| formula | space group | system | method | remark | result |
|---|---|---|---|---|---|
| moly disilicide | Pnma, No. 62 | (102) face, slab: large | DFT-r2SCAN | - | energy of carbon adsorption with the regularized-restored SCAN (r²SCAN) functional 2.03 eV; energy of oxygen adsorption with the regularized-restored SCAN (r²SCAN) functional -1.05 eV; E_ads(C) − E_ads(O) (r2SCAN) 3.08 eV |
| Cu2AuBeZn | I4mm, No. 107 | (110) face, slab: large | DFT-r2SCAN | - | energy of carbon adsorption with the regularized-restored SCAN (r²SCAN) functional 2.52 eV |
| Mo3Si4 | I4/mmm, No. 139 | - | DFT-r2SCAN | +1.67 eV on another face | energy of carbon adsorption with the regularized-restored SCAN (r²SCAN) functional 2.15 eV |
| Cu2AuBe2 | I4/mmm, No. 139 | (110) face, slab: large | DFT-r2SCAN | - | energy of carbon adsorption with the regularized-restored SCAN (r²SCAN) functional 2.97 eV; r²SCAN adsorption energy of CO -0.91 eV; r2SCAN adsorption energy of C relative to that of CO 3.88 eV |
| Pd3Sn2Ge | P21/c, No. 14 | (100) face | DFT-r2SCAN | - | energy of carbon adsorption with the regularized-restored SCAN (r²SCAN) functional 4.29 eV; r²SCAN adsorption energy of CH3 0.46 eV; r2SCAN adsorption energy of C relative to that of CH3 3.82 eV |
| Co8Ga7Ge5 | P3m1 | - | DFT-r2SCAN | +2.44 eV on another face | energy of carbon adsorption with the regularized-restored SCAN (r²SCAN) functional 3.29 eV |
| ordered ScHf0.5Ti0.5Ir2 | Immm, No. 71 | (110) face | DFT-r2SCAN | - | energy of carbon adsorption with the regularized-restored SCAN (r²SCAN) functional 1.95 eV; energy of oxygen adsorption with the regularized-restored SCAN (r²SCAN) functional -2.23 eV; E_ads(C) − E_ads(O) (r2SCAN) 4.18 eV |
| L21 Ru2VGe | - | (110) face, slab: large | DFT-r2SCAN | - | energy of carbon adsorption with the regularized-restored SCAN (r²SCAN) functional 1.80 eV; energy of oxygen adsorption with the regularized-restored SCAN (r²SCAN) functional -0.95 eV; E_ads(C) − E_ads(O) (r2SCAN) 2.75 eV |
| HfRu8Si7 | Pm-3m, No. 221 | (110) face, slab: large | DFT-r2SCAN | - | energy of carbon adsorption with the regularized-restored SCAN (r²SCAN) functional 2.57 eV; energy of oxygen adsorption with the regularized-restored SCAN (r²SCAN) functional -0.98 eV; E_ads(C) − E_ads(O) (r2SCAN) 3.55 eV |
| TiRu4Si3 | Im-3m, No. 229 | (110) face, slab: large | DFT-r2SCAN | - | energy of carbon adsorption with the regularized-restored SCAN (r²SCAN) functional 1.99 eV; energy of oxygen adsorption with the regularized-restored SCAN (r²SCAN) functional -0.95 eV; E_ads(C) − E_ads(O) (r2SCAN) 2.93 eV |
| Mn3B | P42/n | (110) surface, slab: large | DFT-r2SCAN | - | energy of carbon adsorption with the regularized-restored SCAN (r²SCAN) functional 1.75 eV; energy of oxygen adsorption with the regularized-restored SCAN (r²SCAN) functional -0.98 eV; E_ads(C) − E_ads(O) (r2SCAN) 2.72 eV |
| ordered MnCoNiSn0.5Ge0.5 | P-4m2, No. 115 | (112) face | DFT-r2SCAN | - | energy of carbon adsorption with the regularized-restored SCAN (r²SCAN) functional 1.98 eV; energy of oxygen adsorption with the regularized-restored SCAN (r²SCAN) functional -0.59 eV; E_ads(C) − E_ads(O) (r2SCAN) 2.56 eV |
| Ca2CuAu2 | C2/c, No. 15 | (010) face, slab: large | DFT-r2SCAN | - | energy of carbon adsorption with the regularized-restored SCAN (r²SCAN) functional 3.47 eV |
| MgRu16Zn2Si | C2/m, No. 12 | (001) face, slab: large | DFT-r2SCAN | - | energy of carbon adsorption with the regularized-restored SCAN (r²SCAN) functional 3.01 eV; energy of oxygen adsorption with the regularized-restored SCAN (r²SCAN) functional -0.94 eV; E_ads(C) − E_ads(O) (r2SCAN) 3.94 eV |